Computed values

formula, case, method, maximum C–F bond distance in the adsorbate [angstrom]
IrO(hfac) species adsorbed on a (211)-oriented iridium surface, hfac: hexafluoroacetylacetonate, rev-vdW-DF2, 1.36